First-principles data

With PBEsol, we obtain for SiO2: α-quartz with 1 N added and 2 O removed, in charge state +1, structure 42fda0 an energy from the start of -0.26 eV.
Calculations on Al2O3: α-Al2O3 with 2 C, 1 O and 1 Si added, and 3 Al removed, in charge state +1, structure 6e1202 with PBEsol yield an energy from the start of 0.25 eV.
Calculations on Ge: germanium with 2 C and 1 P added, and 4 Ge removed, in charge state +1, structure 8ca79b with PBEsol yield an energy from the start of -0.05 eV.
With DFT (r2SCAN), we obtain for GaN: GaN with 1 C, 1 O and 1 H added, and 2 Ga and 1 N removed, structure 49df2c an energy from the start of -15.81 eV.
With PBEsol, we obtain for TiN: the TiN(001) surface with 1 Cl and 2 H added, and 1 N removed, structure 22668a an energy from the start of -2.96 eV.
With PBEsol, we obtain for CdTe: CdTe with 1 In and 1 P added, and 1 Cd and 2 Te removed, in charge state −2, structure 004d8d an energy from the start of -0.45 eV.
Calculations on HfO2: polar orthorhombic HfO2 with 3 Si and 1 H added, and 3 Hf removed, in charge state −1, structure 0cb803 with PBEsol yield an energy from the start of -1.68 eV.
With PBEsol, we obtain for SiC: 4H-SiC with 1 C, 1 O and 1 P added, in charge state −1, structure 0bc8b8 an energy from the start of -6.46 eV.
With DFT (r2SCAN), we obtain for Si: silicon with 1 Al added and 3 Si removed, in charge state +1, structure bb2fb3 an energy from the start of 0.26 eV.
Calculations on C: diamond with 1 S, 2 Si and 1 H added, and 3 C removed, in charge state −1, structure d6efe9 with PBEsol yield an energy from the start of -3.37 eV.
Calculations on In2O3: In2O3 with 4 F added and 1 O removed, in charge state −1, structure d4b59b with PBEsol yield an energy from the start of -0.02 eV.
With DFT (r2SCAN), we obtain for BN: monolayer hexagonal BN with 2 C and 1 Si added, and 1 B and 1 N removed, structure 356298 an energy from the start of -0.98 eV.
Calculations on ZrO2: monoclinic ZrO2 with 2 O, 1 Si and 1 H added, and 1 Zr removed, in charge state −1, structure 54f296 with PBEsol yield an energy from the start of 0.37 eV.
Calculations on Ru: the Ru(0001) surface with 1 C and 1 O added, structure 004673 with PBEsol yield an energy from the start of -1.16 eV.
With PBEsol, we obtain for AlN: AlN with 1 C added, and 1 Al and 2 N removed, in charge state +1, structure 92f19e an energy from the start of -1.30 eV.
With DFT (r2SCAN), we obtain for MgO: MgO with 2 B, 1 C and 2 O added, and 2 Mg removed, structure 004ffe an energy from the start of -0.07 eV.